DFT results

A Ge dopant on an Al site next to an Al vacancy in corundum (Al₂O₃) (charge -1, spin 1/2, about C1 symmetry, nucleus: Al with 6 O at 1.84 to 1.99 Å, 1.99 Å from the atom with the most spin) was studied in PBEsol on HSE06 geometries, where its ²⁷Al CQ equals 3.37 MHz and its ∫(ρ↑ − ρ↓) dV over the atom's Voronoi cell equals -0.004 electrons.